Simulation summary

crystal & symmetry & functional & result \\
\hline
intermetallic Ti$_5$Co$_4$In & No. 123 & r²SCAN & nearest neighbours (Ti–Co) 2.56 Å; nearest neighbours (In–In) 2.97 Å \\
intermetallic Ca$_4$Ag$_2$ZnGa & No. 166 & r²SCAN & colour CIELAB (L*) 70; colour CIELAB (a*) 19; colour CIELAB (b*) -5; colour CIELAB (C*) 20 \\
intermetallic Hf$_2$RhAu & No. 123 & r²SCAN & mean Bader charge (Hf) 1.60 e; mean Bader charge (Rh) -1.68 e; mean Bader charge (Au) -1.52 e \\
intermetallic Sr$_2$PdSn & No. 38 & r²SCAN & absorption of a small sphere in water (400 to 700 nm) 27 μm²/μm³; absorption of a small sphere in water (700 to 1350 nm) 5.6 μm²/μm³ \\
VO$_2$(IO$_3$) & No. 9 & r2SCAN+rVV10 & field gradient Vzz (V) -6.72 ×10²¹ V/m²; field gradient's asymmetry (V) 0.53; quadrupole coupling size (V) 8.45 MHz; highest NQR line (V) 1.76 MHz; field gradient Vzz (I) -58.9 ×10²¹ V/m²; field gradient's asymmetry (I) 0.38 \\
FeAlF5 & Immm & r2SCAN+U & hole mass (along b) 20 m_e \\
Ba$_6$Sb$_3$O$_2$ & No. 139 & r2SCAN+rVV10 & electrons per atom (filled shells, O 2p) 5.3; band centre from the Fermi level (filled shells, O 2p) -2.12 eV \\
PdGa2Al8 & C2/m & r²SCAN & states at the Fermi level 0.33 per eV per atom \\
intermetallic Ti$_3$MoAl & No. 63 & r²SCAN & interband ε2 (0.5 eV) 79; interband ε2 (0.75 eV) 60; interband ε2 (1 eV) 47; interband ε2 (1.25 eV) 41; interband ε2 (1.5 eV) 38; interband ε2 (2 eV) 27 \\
silver copper mercury chloride (Ag$_2$CuHgCl$_6$) & No. 1 & r2SCAN+rVV10 & energy above hull 36 meV/atom; cohesive energy 2.64 eV/atom; density 5.03 g/cm³; formation energy with spin-orbit coupling -0.724 eV/atom \\
intermetallic Mo$_2$Rh & No. 139 & r²SCAN & absorption of a small sphere in water (400 to 700 nm) 7.4 μm²/μm³; absorption of a small sphere in water (700 to 1350 nm) 2.6 μm²/μm³ \\
intermetallic Y$_3$Al & No. 71 & r²SCAN & states at the Fermi level 0.84 per eV per atom \\